First-principles data

## BaHAt (P4/nmm), neutral Ba vacancy, 24-atom cell, from the pure elements
rVV10 results
remark: doubtful: it includes the strain energy of another functional's geometry
formation energy E_f: 6.57 eV